r²SCAN+rVV10 predicts that a surface Mo atom (bonded to O and 10 Mo, and to O of the adsorbate; 1.1 Å below the adsorbate-free surface's top heavy atom) beside reacted acetylacetone (enol) (split into C5H7O2 (on Mo) and H (on Mo)) on Mo(110), with half a layer of O in threefold hollows (2×1) (coverage 0.89 per nm²) (remark: other products may be lower) has a bond length Mo-O of 2.07 Å, a shortest bond length Mo-Mo of 2.60 Å, a longest bond length Mo-Mo of 3.22 Å and a bond length Mo-O (to the adsorbate) of 2.24 Å.